Simulation summary

[DFT-PBEsol] orthorhombic Ag2FeSnS4 [No. 42], point defect Ge_Sn, 1 in 4: substitution energy = 0.17 eV
[PET-OMat-S (machine-learned potential)] tetragonal Ti2Mn2Ir2GaSi [No. 115], point defect Al_Si, 1 in 4: substitution energy = 0.27 eV
[DFT (LDA)] PdAu2Al6 [C2/m], neutral Au vacancy, 45-atom cell, from the pure elements (remark: doubtful: it includes the strain energy of another functional's geometry): formation energy = 2.93 eV
[DFT-PBEsol] orthorhombic ordered Cs0.5Rb0.5CdSb0.5As0.5 [No. 44]: density of states within about 0.4 eV of the Fermi level = 0.103 states/eV per atom, shear modulus (Hill average) = 11.79 GPa, Young's modulus (Hill average) = 29.54 GPa, highest zone-centre vibration of the computed cell = 160.2 cm⁻¹, energy of mixing from CsRbCd2Sb2 and CsRbCd2As2 in the P4mm structure = 9.662 meV/atom, Poisson's ratio (Hill average) = 0.253
[hybrid DFT (HSE06)] monoclinic Zr6Ru5Pd [No. 12], point defect Hf_Zr (14-fold site), 1 in 12: density of states within about 0.4 eV of the Fermi level = 0.430 states/eV per atom
[SG4] tetragonal Nb5MoSn2 [No. 115], neutral point defect C_i, 32-atom cell: density of states within about 0.4 eV of the Fermi level = 0.840 states/eV per atom
[r2SCAN+SOC] B20 nickel monosilicide, point defect Ir_Si, 1 in 16: density of states within about 0.4 eV of the Fermi level = 0.322 states/eV per atom
[hybrid DFT (HSE06)] TiPd3 [I4/mmm], (100) surface, 5.8 Å film: calculated band gap = 0.00 eV
[r2SCAN+D4] tetragonal ordered K0.5Na0.5LiS [No. 99], neutral point defect V_Li, 24-atom cell, from the pure elements: formation energy = 3.48 eV
[DFT-PBEsol] TiFe2In [P4/mmm], (110) surface, 4.2 Å film (remark: doubtful): density of states within about 0.2 eV of the Fermi level = 0.920 states/eV per atom, spin polarisation near the Fermi level = -23.58 %, largest spin moment on one atom = 1.824 μB
[DFT (r2SCAN)] trigonal Mg3Y3Pt2Cu [No. 157], neutral point defect Mg_Y, 27-atom cell: density of states within about 0.4 eV of the Fermi level = 0.648 states/eV per atom
[DFT (r2SCAN)] cubic In3S4 [No. 227], point defect Ni_In (4-fold site), 8.33% Ni: density of states within about 0.4 eV of the Fermi level = 0.193 states/eV per atom
[SevenNet-l3i5 (machine-learned potential)] Ti3Ir2NiInAl2 [Amm2], (010) surface, 18.7 Å film: surface energy = 2.08 J/m²
[r2SCAN+rVV10] tetragonal RhNiP [No. 129], point defect Al_Ni, 1 in 8: density of states within about 0.4 eV of the Fermi level = 0.314 states/eV per atom
[SevenNet-l3i5 (machine-learned potential)] orthorhombic W8Ru6CoNi [No. 65]: formation energy = 0.03 eV per atom
[DFT (r2SCAN)] FeSi-type ruthenium monosilicide, point defect Li_Si, 1 in 16: calculated gap between filled and empty levels = 0.000 eV
[DFT-PBEsol] hexagonal AgCuGa [No. 187], neutral point defect B_i, 36-atom cell: density of states within about 0.4 eV of the Fermi level = 0.280 states/eV per atom
[LDA+SOC] orthorhombic Cu5Hg2Al [No. 69]: density of states within about 0.4 eV of the Fermi level = 0.239 states/eV per atom
[MS1] tetragonal ReSTe [No. 119], point defect Hf_Re, 1 in 8: calculated gap between filled and empty levels = 0.000 eV
[hybrid DFT (HSE06)] V3Fe [Pm-3n], Ni substituting for Fe, 1 in 8: substitution energy = -1.52 eV
[MACE-MPA-0 (machine-learned potential)] monoclinic Nb2WMo8 [No. 12]: formation energy = -0.06 eV per atom
[BLYP] tetragonal LaAu2GaSi(100) [No. 129], 6.5 Å film: work function = 3.30 eV
[DFT-PBEsol] monoclinic wolframite scandium niobate, point defect Ca_Sc, 1 in 4: substitution energy = 3.85 eV
[DFT (r2SCAN)] orthorhombic CsRbPdS2 [No. 44]: formation energy = -1.07 eV per atom
[hybrid DFT (HSE06)] CdHgSTe [I212121], neutral S vacancy, 32-atom cell, from the pure elements (remark: doubtful: it includes the strain energy of another functional's geometry): formation energy = 1.72 eV
[DFT (r2SCAN)] monoclinic Ba2CN2I2 [No. 12], neutral point defect C_I, 28-atom cell (remark: doubtful): largest spin moment on one atom = 2.398 μB
[DFT (r2SCAN)] monoclinic Ti4Mo(010) [No. 11], 8.7 Å film: surface energy = 2.04 J/m²
[DFT (r2SCAN)] orthorhombic Al2ZrO5 [No. 63]: formation energy = -3.37 eV per atom
[r2SCAN+rVV10] rhombohedral Bi2SSe2 [No. 160], two-dimensional crystal, 1 layer (remark: doubtful): electron affinity = 5.25 eV
[r2SCAN+D3(BJ)] trigonal ordered Ga0.5Al0.5Se0.5S0.5 [No. 156]: volume = 23.1 Å³ per atom
[PET-OMAD-S (machine-learned potential)] rhombohedral Au6Zn8Ga [No. 148]: formation energy = -0.19 eV per atom
[PET-MAD-S 1.6+D3(BJ) (machine-learned potential)] monoclinic CuAg3Zn2Si2S8 [No. 5]: bulk modulus = 69 GPa